r²SCAN run on SnTe17Zr9 in P3m1, (0001) surface, slab: large finished: adsorption energy of H by r2SCAN = -0.42 eV, adsorption energy of N by r2SCAN = -2.68 eV, adsorption energy of H less that of N by r2SCAN = 2.26 eV
r²SCAN run on Al3Au16Be12Cd2Cu2Ir10 in Cm, (010) surface finished: adsorption energy of H by r2SCAN = 0.08 eV, adsorption energy of O by r2SCAN = 2.02 eV, adsorption energy of H less that of O by r2SCAN = -1.95 eV
r²SCAN run on AgHg3Pd4 in Cmmm finished: adsorption energy of H by r2SCAN = -0.35 eV
r²SCAN run on Ir2InB in P-62m, (0001) surface, slab: large finished: adsorption energy of H by r2SCAN = -0.54 eV, adsorption energy of S by r2SCAN = -1.74 eV, adsorption energy of H less that of S by r2SCAN = 1.20 eV
r²SCAN run on AsCuTe in P-3m1, (0001) surface, slab: large finished: adsorption energy of H by r2SCAN = 0.05 eV
r²SCAN run on Ti3Al2C2 in R-3m, (0001) surface, slab: large finished: adsorption energy of H by r2SCAN = 0.04 eV
r²SCAN run on NiTe2 in P6_3/mmc, (0001) surface, slab: large finished: adsorption energy of H by r2SCAN = 0.58 eV
r²SCAN run on eta8-Cu5Sn4, (10-1) surface finished: adsorption energy of H by r2SCAN = -0.20 eV, adsorption energy of CO by r2SCAN = -0.84 eV, adsorption energy of H less that of CO by r2SCAN = 0.64 eV
r²SCAN run on V3Mo3Te2Se10 in P31m, (0001) surface, slab: large finished: adsorption energy of H by r2SCAN = 0.02 eV, adsorption energy of OOH by r2SCAN = 4.41 eV, adsorption energy of H less that of OOH by r2SCAN = -4.39 eV
r²SCAN run on Ir2RuZn9 in P6_3/mmc, (0001) surface finished: adsorption energy of H by r2SCAN = -0.57 eV
r²SCAN run on CuSiSr in Immm, (011) surface finished: adsorption energy of H by r2SCAN = -0.81 eV, adsorption energy of N by r2SCAN = -0.20 eV, adsorption energy of H less that of N by r2SCAN = -0.61 eV
r²SCAN run on CNTi2 in P4/mmm finished: adsorption energy of H by r2SCAN = -0.02 eV
r²SCAN run on Pd3Te4 in C2/m, (001) surface, slab: large finished: adsorption energy of H by r2SCAN = 0.38 eV, adsorption energy of CO by r2SCAN = -0.03 eV, adsorption energy of H less that of CO by r2SCAN = 0.41 eV
r²SCAN run on Ga3Ni4Zn in Im-3m, (110) surface, slab: large finished: adsorption energy of H by r2SCAN = -0.47 eV, adsorption energy of CH3 by r2SCAN = 0.83 eV, adsorption energy of H less that of CH3 by r2SCAN = -1.30 eV
r²SCAN run on Al2Ni5Zn3 in C2/m, (31-1) surface, slab: large finished: adsorption energy of H by r2SCAN = -0.62 eV, adsorption energy of CH3 by r2SCAN = 0.59 eV, adsorption energy of H less that of CH3 by r2SCAN = -1.20 eV
r²SCAN run on Al5Cu2Ni2Pt in P4/mmm, (110) surface, slab: large finished: adsorption energy of H by r2SCAN = -0.48 eV, adsorption energy of CH3 by r2SCAN = 0.77 eV, adsorption energy of H less that of CH3 by r2SCAN = -1.25 eV
r²SCAN run on TaRuTe4 in Pmn21, (001) surface, slab: large finished: adsorption energy of H by r2SCAN = 0.41 eV, adsorption energy of OOH by r2SCAN = 4.17 eV, adsorption energy of H less that of OOH by r2SCAN = -3.76 eV
r²SCAN run on potarite (HgPd), (101) surface, slab: large finished: adsorption energy of H by r2SCAN = -0.15 eV, adsorption energy of S by r2SCAN = -0.59 eV, adsorption energy of H less that of S by r2SCAN = 0.44 eV
r²SCAN run on Cu4ZnAl in Pmmn, (001) surface finished: adsorption energy of H by r2SCAN = -0.14 eV, adsorption energy of CH3 by r2SCAN = 1.17 eV, adsorption energy of H less that of CH3 by r2SCAN = -1.31 eV
r²SCAN run on full-Heusler HfNi2Sn in Fm-3m, (110) surface finished: adsorption energy of H by r2SCAN = -0.94 eV, adsorption energy of CH3 by r2SCAN = 0.07 eV, adsorption energy of H less that of CH3 by r2SCAN = -1.00 eV
r²SCAN run on Pd16Se7 in I-43m, (110) surface finished: adsorption energy of H by r2SCAN = -0.44 eV, adsorption energy of CH3 by r2SCAN = 0.80 eV, adsorption energy of H less that of CH3 by r2SCAN = -1.24 eV
r²SCAN run on Au5Cu3PdPt6Ru6 in Cm, (001) surface, slab: large finished: adsorption energy of H by r2SCAN = -0.07 eV, adsorption energy of OOH by r2SCAN = 4.30 eV, adsorption energy of H less that of OOH by r2SCAN = -4.37 eV
r²SCAN run on Cu2I5Pt in I4/m, (110) surface, slab: large finished: adsorption energy of H by r2SCAN = 0.09 eV, adsorption energy of CO by r2SCAN = -0.62 eV, adsorption energy of H less that of CO by r2SCAN = 0.71 eV
r²SCAN run on B2Co9Ge4 in I-42m, (110) surface finished: adsorption energy of H by r2SCAN = -0.63 eV, adsorption energy of S by r2SCAN = -2.27 eV, adsorption energy of H less that of S by r2SCAN = 1.64 eV
r²SCAN run on La2Ni2Sn3Sb in Pmma, (001) surface, slab: large finished: adsorption energy of H by r2SCAN = 0.17 eV, adsorption energy of CO by r2SCAN = -0.69 eV, adsorption energy of H less that of CO by r2SCAN = 0.86 eV
r²SCAN run on AgPd3S4 in P2/m, (001) surface, slab: large finished: adsorption energy of H by r2SCAN = -0.04 eV, adsorption energy of S by r2SCAN = -0.04 eV, adsorption energy of H less that of S by r2SCAN = 0.00 eV
r²SCAN run on Cd2Cu3Si in P4_132, (100) surface, slab: large finished: adsorption energy of H by r2SCAN = -0.22 eV
r²SCAN run on YCu3O4 in Pm-3n, (110) surface finished: adsorption energy of H by r2SCAN = -1.50 eV, adsorption energy of CH3 by r2SCAN = -0.27 eV, adsorption energy of H less that of CH3 by r2SCAN = -1.23 eV
r²SCAN run on Nb4Se8Ti in P6_3/mmc, (0001) surface, slab: large finished: adsorption energy of H by r2SCAN = -0.29 eV
r²SCAN run on Cd2Cu3Ge in P4_132, (111) surface, slab: large finished: adsorption energy of H by r2SCAN = -0.77 eV
r²SCAN run on AuB4Ni5 in C2/m, (001) surface, slab: large finished: adsorption energy of H by r2SCAN = -0.64 eV, adsorption energy of S by r2SCAN = -1.86 eV, adsorption energy of H less that of S by r2SCAN = 1.22 eV
r²SCAN run on AsCo4Ge3 in Pmn2_1, (210) surface finished: adsorption energy of H by r2SCAN = -0.40 eV, adsorption energy of S by r2SCAN = -1.10 eV, adsorption energy of H less that of S by r2SCAN = 0.70 eV